Calculations on RbPuF5 in C2/c with HSE06 hybrid DFT yield a calculated energy gap of 3.76 eV.